According to LAK with a full core hole on r²SCAN geometries, an O atom (neighbours In at 2.13 Å (which has 4 O), In at 2.21 Å (5 O), In at 2.38 Å (6 O), In at 2.40 Å (5 O); 2.5 Å from the defect) at an O vacancy (charge +2; the missing O was bonded to 4 In; nearest metals In at 2.3 Å, In at 2.5 Å, In at 2.5 Å, In at 3.1 Å and In at 3.6 Å) in amorphous indium gallium zinc oxide with an atomic ratio of In:Ga:Zn = 10:1:1 (remark: such values missed their lab check; a learned potential made the glass) has an oxygen K-edge absorption threshold shift ΔE relative to the same atom in the absence of the defect of -0.11 eV and an O K-edge XANES centroid shift (same atom, with defect minus without) of -0.31 eV.

According to r²SCAN with half a core hole, an O atom (neighbours Ga at 1.83 Å (which has 4 O), Zn at 1.92 Å (4 O), Zn at 2.03 Å (4 O), Zn at 2.14 Å (3 O); 2.46 Å from the defect) at an O vacancy (charge 0; the missing O was bonded to 1 Ga and 2 Zn; nearest metals Zn at 1.6 Å, Zn at 1.6 Å, Ga at 2.4 Å, Zn at 2.7 Å and Zn at 2.8 Å) in amorphous oxide of Ga and Zn in the atomic ratio 1:5 (remark: such values missed their lab check; a learned potential made the glass) has an oxygen K-edge absorption threshold shift ΔE relative to the same atom in the absence of the defect of -0.34 eV and an O K-edge XANES centroid shift (same atom, with defect minus without) of -0.27 eV.

According to LAK with a full core hole on r²SCAN geometries, the O atom (of those within 4 Å) whose 1s level changes most at an O vacancy (charge +2) in non-crystalline InGaZnO4 (remark: such values missed their lab check; a learned potential made the glass; some sites include a lasting rearrangement of the glass) has a mean shift of the O K-edge absorption onset for the 7 sites coordinated by 1 In and 2 Ga, relative to the same atom in the defect-free structure of 0.13 eV, an O K-edge XAS onset shift versus the same atom in the defect-free cell, averaged over 8 sites with 1 In, 1 Ga and 1 Zn neighbours of -0.15 eV and an O K-edge XAS onset shift versus the same atom in the defect-free cell, averaged over 11 sites with 1 In, 1 Ga and 2 Zn neighbours of 0.00 eV.